Task: estimate the PBEsol ΔSCF on r2SCAN+rVV10 geometries result for a C atom (in C7H11Ru; bonded to 2 H, C and Ru; one of 2 alike) of the adsorbed product of the step O-H* + Ru(EtCp)(dmpd) → O-Ru(dmpd)* + EtCpH (dmpd = 2,4-dimethylpentadienyl) on α-cristobalite SiO2(101) with 4.9 single silanols per nm² (coverage 0.61 per nm²) (remark: its lab check passed, but had no case like this; the product may have lower forms).
Answer: core-level C 1s binding energy (from the vacuum level of the adsorbate-free surface, calibrated to one measured line) 289.78 eV